Simulation summary

formula; case; theory; length of the As-Si bond created by the reaction, measured in the product [angstrom]; length of the H-Si bond created by the reaction, measured in the product [angstrom]
Si(100)-(2×1):H with one H per dimer atom; reaction AsH3 → AsH2* + H* (opening one of the surface's Si-Si bonds), 1.18 nm² of surface per supercell; r2SCAN+rVV10; 2.40; 1.49